With r²SCAN+U+rVV10, we obtain for TiRb3Cl4F2 [I4/mmm, #139] an average net Bader charge per Rb atom of 0.88 e, an average net Bader charge per Ti atom of 2.05 e, an average net Bader charge per Cl atom of -0.79 e and an average net Bader charge per F atom of -0.77 e. Calculations on AmCuOSe [P4/nmm, #129] with r²SCAN yield an average net Bader charge per Cu atom of 0.36 e, an average net Bader charge per Am atom of 1.92 e, an average net Bader charge per O atom of -1.30 e and an average net Bader charge per Se atom of -0.99 e. Calculations on PtIrRh [P3m1, #156] with r²SCAN yield an average net Bader charge per Rh atom of 0.13 e, an average net Bader charge per Ir atom of 0.01 e and an average net Bader charge per Pt atom of -0.14 e. Calculations on BaCr3B4O12 [R32, #155] with r²SCAN+U yield an average net Bader charge per Ba atom of 1.62 e, an average net Bader charge per Cr atom of 2.02 e, an average net Bader charge per B atom of 2.41 e and an average net Bader charge per O atom of -1.45 e. Calculations on CoMn2Cr [Fm-3m, #225] with r²SCAN yield an average net Bader charge per Cr atom of 0.25 e, an average net Bader charge per Mn atom of 0.18 e and an average net Bader charge per Co atom of -0.60 e. Calculations on CrMnCoGa [F-43m] with r²SCAN yield an average net Bader charge per Cr atom of 0.41 e, an average net Bader charge per Mn atom of 0.27 e, an average net Bader charge per Co atom of -0.44 e and an average net Bader charge per Ga atom of -0.23 e. Calculations on Ru2Ge [Pnma, #62] with r²SCAN yield an average net Bader charge per Ru atom of -0.17 e and an average net Bader charge per Ge atom of 0.34 e. Calculations on Ca2PtCu3Al4 [P-4m2] with r²SCAN yield an average net Bader charge per Ca atom of 1.40 e, an average net Bader charge per Pt atom of -2.52 e, an average net Bader charge per Cu atom of -1.70 e and an average net Bader charge per Al atom of 1.21 e. Calculations on MoNb2Se4S2 [R3m, #160] with r²SCAN+rVV10 yield an average net Bader charge per Nb atom of 1.49 e, an average net Bader charge per Mo atom of 1.37 e, an average net Bader charge per Se atom of -0.74 e and an average net Bader charge per S atom of -0.69 e. With r²SCAN, we obtain for AuNiSc2C [P4/mmm, #123] an average net Bader charge per Sc atom of 1.69 e, an average net Bader charge per Ni atom of -0.04 e, an average net Bader charge per Au atom of -1.63 e and an average net Bader charge per C atom of -1.70 e. With r²SCAN, we obtain for TaFeAl [Imma] an average net Bader charge per Ta atom of 0.52 e, an average net Bader charge per Fe atom of -1.65 e and an average net Bader charge per Al atom of 1.13 e. Calculations on TeSe2O6 [P21/c, #14] with r²SCAN yield an average net Bader charge per Te atom of 2.53 e, an average net Bader charge per Se atom of 2.11 e and an average net Bader charge per O atom of -1.12 e.